DFT results

Q: What does DFT (r2SCAN) give for rhombohedral ordered Ba0.8Sr0.2Te (space group #166) (+3.6% [0001] uniaxial strain) (remark: without LO-TO splitting)?
A: The highest optical phonon frequency at Γ is 145 cm⁻¹.

Task: estimate the DFT (r2SCAN) result for wurtz-stannite Ag2CdSiS4 ((010)-plane biaxial strain: -1.2%) (remark: without LO-TO splitting).
Answer: highest optical phonon frequency at Γ 524 cm⁻¹